At the HSE06+D3 level, C10H7P3 (space group P-1) shows a ρ of 1.405 g/cm3, an average nearest-neighbor distance ⟨d_NN⟩ of 1.269 angstrom, a lattice parameter a of 7.145 angstrom, a unit cell dimension b of 7.432 angstrom, a unit-cell edge length c of 10.67 angstrom and a mean first-shell distance at the P site of 1.567 angstrom.
At the r²SCAN level, Sn3N4 (tritin tetranitride) (space group Pnma) (remark: doubtful) shows a hole eff. mass (directional harmonic avg.) of 0.937 m₀.
At the TM level, Sn3Se4Te2 (space group P3m1) (on the lattice of Mo3Se4Te2) shows a computed energy band gap of 0.00 eV.
At the HSE level, SnVTa2Se8 (space group P3m1) shows a maximum local spin moment of 1.456 μ_B.
According to GGA-PBEsol, Pb2AlTaO6 (space group P4/mmm) (P4/mmm order with 67% unlike pairs) has a ΔE relative to the Fm-3m configuration of 37.69 meV atom⁻¹.
At the r²SCAN level, Sc4SiGe3 (space group Cm) shows a ρ of 4.701 g/cm3, an average nearest-neighbor distance ⟨d_NN⟩ of 2.653 angstrom, a lattice parameter a of 8.026 angstrom, a unit cell dimension b of 7.474 angstrom, a unit-cell edge length c of 5.402 angstrom and a β (conventional cell) of 111.8 deg.
At the PET-OMAD-S (machine-learned potential) level, Al3Ga4N2As5 (space group R3m) shows a lowest zone-center optical phonon frequency (negative if imaginary) of 35.19 1/cm.
According to r²SCAN, Bi2SbS4 (space group Imma) (+1% uniaxial strain along [100]) has a lattice parameter a of 7.995 angstrom, a unit cell dimension b of 11.13 angstrom, a unit-cell edge length c of 8.361 angstrom, a ρ of 5.961 g/cm3, an average nearest-neighbor distance ⟨d_NN⟩ of 2.804 angstrom and a smallest first-neighbour distance of bismuth of 2.785 angstrom.
According to GGA-PBEsol, Sc5RbTe4Se4 (space group Cm) (+3.6% equibiaxial strain in (001)) has an atomic volume of 29.0 Å³/atom.
According to r²SCAN, InAg4Sc5 (space group P4/mmm) (+1.5% equibiaxial strain in (001)) has an atomic volume of 20.7 Å³/atom.
According to GAM, Au6Pd2Ru (space group Immm) (remark: doubtful) has an average DOS within approximately ±0.2 eV of the Fermi level of 0.801 states/eV per atom and a maximum local spin moment of 2.208 μ_B.
At the r2SCAN+D4 level, C5H12N2S (space group P21/c) (under 2 GPa) (remark: doubtful) shows a m_e* of 3.55 m₀.